Calculated properties

Compound, Space group, Case, Theory, Remark, Result
"GaN(10-10):F,H (F on each top Ga, H on each top N)", -, "recoil ejection of F from the surface, single recoil event of 6.153 eV, outermost F knocked outward at 0° to the surface normal, 1 F-Ga bond to the substrate, 0.99 nm² supercell at 0 K", r2SCAN molecular dynamics, -, magnetic moment from the spin density inside the F's atomic spheres at a simulation time of 7.09 fs 0.00 Bohr magnetons; magnetic moment from the spin density inside the F's atomic spheres at a simulation time of 15.47 fs 0.00 Bohr magnetons; magnetic moment from the spin density inside the F's atomic spheres at a simulation time of 24.47 fs 0.00 Bohr magnetons; magnetic moment from the spin density inside the F's atomic spheres at a simulation time of 37.97 fs 0.48 Bohr magnetons; magnetic moment from the spin density inside the F's atomic spheres at a simulation time of 52.97 fs 0.59 Bohr magnetons; magnetic moment from the spin density inside the F's atomic spheres at a simulation time of 69.47 fs 0.64 Bohr magnetons
polar orthorhombic (Pca21) Hf0.5Zr0.5O2 with Mg on 3.12% of the cation sites and Ta on 6.25% of the cation sites, -, "stress-free boundary conditions, one quasirandom Zr15Hf14Ta2MgO64 simulation cell, whole-cell polarization switching that swaps polar and spacer layers", GGA-PBEsol, the same calculation in r2SCAN+rVV10 missed its lab check; another path to the same state is lower; real films switch at far lower fields, "forward intrinsic coercive field (maximum-slope estimate from the switching path) 14.8 MV/cm; intrinsic coercive field from the maximum slope of the switching path, backward 13.4 MV/cm"
Ga-Zn-O in the amorphous phase (Ga:Zn at. ratio 1:1), -, "O atom (bonded to 2 Ga and 2 Zn; to 2 Ga and 1 Zn without the defect; 3.04 Å from the defect) at an O vacancy (charge 0; the missing O was bonded to 2 Ga and 1 Zn; nearest metals Ga at 1.4 Å, Zn at 1.8 Å, Ga at 2.0 Å, Zn at 3.1 Å and Zn at 3.2 Å)", HSE06 on r2SCAN geometries, such values missed their lab check; a learned potential made the glass, ¹⁷O quadrupole coupling C_Q (eQV_zz/h) 3.47 MHz
bare Al(111), -, "N atom (bonded to 2 C and Hf, and to Al of the surface) of intact adsorbed HfCp(NMe2)3, coverage 0.91 per nm²", PBEsol ΔSCF on r2SCAN+rVV10 geometries, "its lab check passed, but had no case like this; the hole is probably overscreened in this small cell", "E_B(N 1s) (E_F = 0, calibrated to one experimental line) 399.47 eV"
the reaction Rh(Me-amd)(CO)2* → Rh(Me-amd)(CO)* + CO* on Rh(111) precovered with 6.4 CH3 per nm², -, "1.57 nm² cell, Me-amd: N,N'-dimethylacetamidinate", harmonic transition-state theory on r2SCAN+rVV10//rev-vdW-DF2, "the same calculation in rev-vdW-DF2 missed its lab check on clean surfaces' barriers; the saddle has no imaginary mode on a rigid slab; any barrier to entering the layer is left out; the slab's lower magnetic state isn't used; may be too fast, as any rise to the separated fragments isn't counted", "log10 of the reactive sticking coefficient at 300 °C, neglecting site blocking by the layer 0.0"
β-Si3N4(0001) with 6.0 Si-H and 6.0 NH per nm², -, "etch step (*N)2(*NH)SiH + HF(g) + NH3(g) → (*N)2SiHF···*NH2 + NH3(g) (HF adding across the Si-N back bond (to *NH), with NH3 as the proton's relay), supercell cross-section 1.50 nm²", r2SCAN+rVV10, -, "highest occupied energy level of the slab relative to vacuum after the reaction step and removal of any gaseous product -5.47 eV; vacuum-referenced energy of the slab's lowest unoccupied state after reaction and desorption of any volatile product -0.91 eV; dipole moment change Δμ_z per cell (z pointing out of the surface, after minus before the step, any volatile product removed) -0.27 e Å"
the reaction SiH2Cl2* → SiHCl2* + H* on Co/Si-terminated CoSi(100) precovered with 13.7 Si per nm², -, 1.17 nm² cell, rev-vdW-DF2, this method missed its lab check on clean surfaces' barriers; it binds differently on the clean surface, "change in transition-state energy from the clean surface, with both energies relative to the gas 1.40 eV"
zinc-blende GeSi, "F-43m, cubic", "Cd substitutional on Si, modeled as ordered, q = -2 defects at 1E20/cm³, no phonon scattering by electrons or holes", PBEsol (partly with r2SCAN force constants) + T-matrix and Boltzmann transport, "the same calculation in r2SCAN missed its lab check on dopants that give free carriers; the real, disordered material conducts heat much less well", drop in κ_lat at T = 300 K 65 %; extra thermal resistivity at T = 300 K 17 m K/kW
dissociation of adsorbed SiH3SiHSiH3 to adsorbed SiH3SiH and SiH3 on Si-terminated TiSi(210) (lattice constants b < c < a), -, -, r2SCAN+rVV10//rev-vdW-DF2, the same calculation in rev-vdW-DF2 missed its lab check; an adsorbate has partly split, transition-state energy relative to the adsorbed reactant 0.52 eV
In-Ga-O in the amorphous phase (In:Ga at. ratio 2:1), -, "O atom (bonded to 3 In and 1 Ga; 2.91 Å from the defect) at interstitial H (charge -1; as a hydroxyl; nearest metals Ga at 2.4 Å, In at 2.6 Å, Ga at 2.8 Å, In at 3.0 Å and In at 3.1 Å)", r²SCAN, "not checked against measurements; a learned potential made the glass; metals trap two of the electrons, and in HSE06 such forms are almost never as stable as charge +1; without the cell's charged background, about 0.2 eV higher per unit of positive charge; with the core hole its sign may differ", initial-state chemical shift of the O 1s binding energy from its mean in the defect-free film -0.10 eV; change in the atom's initial-state O 1s binding energy on introducing the defect -0.42 eV
N on Si's site with added H near the interface of pseudomorphic Si0.75Ge0.25 on Si(001), -, "depth in Si0.75Ge0.25 = 0.3 Å, relative to interface 1", HSE, one site in one model; one charge is only metastable; the passivant doesn't stay bonded at the defect; this method missed its lab check, energy of the +1/0 transition level relative to the valence-band edge of Si0.75Ge0.25 -0.27 eV; energy of the 0/-1 transition level relative to the valence-band edge of Si0.75Ge0.25 1.20 eV
(101)-oriented α-cristobalite SiO2 with a single-silanol surface concentration of 4.9 × 10¹⁴ cm⁻², -, "O atom (in C2H6ClO3Si; bonded to 2 O) of the adsorbed product of the step O-SiMe2Cl* + O3 → O-SiMeCl(OOOMe)* (earlier: SiMe2Cl2 binds at O-H and loses Cl as HCl), coverage 0.61 × 10¹⁴ cm⁻²", r2SCAN ΔSCF on r2SCAN+rVV10 geometries, "its lab check passed, but had no case like this; the product may have lower forms; less sure, as electrons probably drifted into a level that the hole pulls down", "E_B(O 1s) (adsorbate-free surface E_vac = 0, calibrated to one experimental line) 540.93 eV; O 1s BE shift from the substrate signal 2.96 eV; final-state (screening) contribution to the O 1s binding energy shift from the substrate line -0.49 eV"
otherwise adsorbate-free GaAs(110) surface, -, "reaction PHC(CH3)3* → PH* + H* + CH2C(CH3)2(g) (β-hydride elimination; the group's β H atom goes to a surface As atom that is three or more bonds from its site) at two bonded surface atoms (Ga-PHC(CH3)3 and As-H), periodic surface cell, 1.35 nm²", transition-state theory on HSE06-D3(BJ)//r2SCAN+rVV10, not checked against measurements; a higher saddle may lie on the way, log10(k/s⁻¹) at 400 °C -5.3; log10(k/s⁻¹) at 550 °C -1.8; log10(k/s⁻¹) at 700 °C 0.6
"loss of one H atom from adsorbed CH3N to the Al/Ru-terminated RuAl(110) surface, leaving CH2N* and H*", -, -, RPBE//rev-vdW-DF2, -, transition-state energy relative to the adsorbed reactant 0.42 eV
"hydroxylated hexagonal La2O3(0001), with 10.0 OH per nm²", -, "C atom (in C2H5Zn; bonded to 2 H, C and Zn) of the adsorbed product of the step O-H* + ZnEt2 → O-ZnEt* + C2H6, coverage 0.83 per nm²", r2SCAN ΔSCF on r2SCAN+rVV10 geometries, "its lab check passed, but had no case like this; one of several forms of this termination; the surface is metastable, as it has a lower form; the product may have lower forms; a little less sure, as it converged slowly", "E_B(C 1s) (adsorbate-free surface E_vac = 0, calibrated to one experimental line) 287.45 eV"
missing O atom near the interface of an Al2O3 film on Al0.25Ga0.75N(0001), -, "1.1 Å into the amorphous Al2O3 from interface 1, the Ga face, (0001), of Al0.25Ga0.75N against Al2O3, total charge 0, reaction: the O vacancy + H2 → 2 H on its cations", RPBE, one path at one site in one model; not checked against measurements, ΔE_FS vs. neutral site + H2(g) -0.35 eV